DFT results

At the PBEsol on r2SCAN geometries level, dissolved Cd in RhAl (space group Pm-3m) (rich limits set by the pure elements or spontaneous vacancies, ignoring other compounds) (remark: the same calculation in r2SCAN missed its lab check; may not be converged with the cell's size; this route is in doubt) shows an equilibrium activation energy Q for diffusion via Rh vacancies in the Rh-rich limit, measured from its lowest-energy site of 9.04 eV and an activation energy for Rh-vacancy-mediated diffusion at equilibrium under Al-rich conditions, referenced to the most stable site of 3.26 eV.